First-principles data

With DFT-r2SCAN, we obtain for an O atom (bonded to 1 Ga and 3 Zn; 3.91 Å from the defect) at an O vacancy (charge +2; the missing O was bonded to 1 In, 1 Ga and 1 Zn; nearest metals Ga at 2.0 Å, Zn at 2.1 Å, In at 2.3 Å, Ga at 2.6 Å and Ga at 3.3 Å) in amorphous InGaZnO4 of low density (5.53 g/cm³) (remark: not checked against measurements; a learned potential made the glass; includes a lasting rearrangement of the glass; without the cell's charged background, about 0.2 eV higher per unit of positive charge; with the core hole its sign may differ) an O 1s BE shift (initial state only) vs. mean O BE of the defect-free film of 0.05 eV and a ΔE_B(O 1s, initial state) with respect to the same site in the defect-free cell of -0.03 eV.